First-principles data

Calculations on cubic Ti<sub>5</sub>Cu<sub>12</sub>O<sub>16</sub> (No. 197) with r2SCAN with independent particles and HSE06's gap, at 589 nm yield a birefringence at 589 nm (if below the direct band gap) of 0.000 and a real part of the refractive index at 589 nm (provided the direct gap exceeds the photon energy) of 1.95. With r2SCAN+rVV10 with independent particles and HSE06's gap, at 589 nm, we obtain for orthorhombic Ti<sub>2</sub>PtBa<sub>6</sub>O<sub>11</sub> (No. 71) a birefringence at 589 nm (if below the direct band gap) of 0.083 and a real part of the refractive index at 589 nm (provided the direct gap exceeds the photon energy) of 2.24. With r2SCAN with independent particles and G0W0's gap, at 589 nm, we obtain for trigonal Mg<sub>2</sub>BaP<sub>2</sub> (No. 164) a birefringence at 589 nm (if below the direct band gap) of 0.061 and a real part of the refractive index at 589 nm (provided the direct gap exceeds the photon energy) of 2.85. Calculations on zinc-blende GeSi with r2SCAN with independent particles and G0W0's gap, at 589 nm yield a birefringence at 589 nm (if below the direct band gap) of 0.000 and a real part of the refractive index at 589 nm (provided the direct gap exceeds the photon energy) of 3.96. With r2SCAN with independent particles and HSE06's gap, at 589 nm, we obtain for triclinic Hf<sub>5</sub>Ca<sub>2</sub>O<sub>12</sub> (No. 1) a birefringence at 589 nm (if below the direct band gap) of 0.045 and a real part of the refractive index at 589 nm (provided the direct gap exceeds the photon energy) of 2.01. Calculations on rhombohedral ZrBa<sub>4</sub>O<sub>6</sub> (No. 167) with r2SCAN with independent particles and HSE06's gap, at 589 nm yield a birefringence at 589 nm (if below the direct band gap) of 0.036 and a real part of the refractive index at 589 nm (provided the direct gap exceeds the photon energy) of 2.01. With r2SCAN with independent particles and HSE06's gap, at 589 nm, we obtain for monoclinic NbIrCa<sub>2</sub>O<sub>6</sub> (No. 14) a birefringence at 589 nm (if below the direct band gap) of 0.079 and a real part of the refractive index at 589 nm (provided the direct gap exceeds the photon energy) of 2.59.